Simulation summary

We ran r²SCAN on rhombohedral Hf2V3Mo (R-3m) and found that its atomic volume is 16.6 Å3/atom.
When orthorhombic Yb2YTaO7 (Cmcm) is calculated with r²SCAN, the atomic volume is 12.8 Å3/atom.
We ran r²SCAN on V7Cr (I4/mmm) and found that its atomic volume is 13.0 Å3/atom.
When rhombohedral BaIn2As2O7 (R32) is calculated with r²SCAN, the atomic volume is 20.1 Å3/atom.
We ran r²SCAN on ScPS (Pnma) and found that its atomic volume is 17.0 Å3/atom.
When monoclinic Au8Zn2Si (Cm) is calculated with r²SCAN, the atomic volume is 17.4 Å3/atom.
We ran r²SCAN+rVV10 on KLiInCl3 (P21/m) and found that its atomic volume is 28.3 Å3/atom.
We ran r²SCAN+rVV10 on orthorhombic Sr3AlSb3 (Cmce) and found that its atomic volume is 34.1 Å3/atom.